With r²SCAN, we obtain for TiTa5W2 (I4/mmm) a density of states at the Fermi level of 1.18 per eV per atom.
With r2SCAN+U, we obtain for VFeEu₂O₆ (P2₁/c) a density of states at the Fermi level of 0.97 per eV per atom.
With r²SCAN, we obtain for In₂LaCa (P4/mmm) a density of states at the Fermi level of 0.57 per eV per atom.
With r²SCAN, we obtain for VWMoRu (F-43m) a density of states at the Fermi level of 0.81 per eV per atom.
With r²SCAN, we obtain for Ni₂SrBaAs₄ (Amm2) a density of states at the Fermi level of 0.35 per eV per atom.
Calculations on GaInRh₂Fe₂Ti₂ (P4̄m2) with r²SCAN yield a density of states at the Fermi level of 0.38 per eV per atom.
Calculations on Al₅Ga₃Ba₂ (Ibam) with r²SCAN yield a density of states at the Fermi level of 0.23 per eV per atom.
With r²SCAN, we obtain for Sn₂Au₃Ge₂ (C2/m) a density of states at the Fermi level of 0.32 per eV per atom.
Calculations on Al₃Zn₃Ta₂ (Pmmm) with r²SCAN yield a density of states at the Fermi level of 0.31 per eV per atom.
With r²SCAN, we obtain for La2Ir2Zn3 (C2/m) a density of states at the Fermi level of 0.49 per eV per atom.
With r²SCAN, we obtain for La4YIn5 (P4/mmm) a density of states at the Fermi level of 0.43 per eV per atom.
With r2SCAN+rVV10, we obtain for In₄As₃Se (I4̄2m) a density of states at the Fermi level of 0.27 per eV per atom.